First-principles data

- PtNiGeSi (P4mm), (110) surface, 9.5 Å film: PET-OMat-S (machine-learned potential) surface energy 0.68 J/m²
- GaAl5 (C2/m), (100) surface, 18.1 Å film: DFT-PBEsol surface energy 1.08 J/m²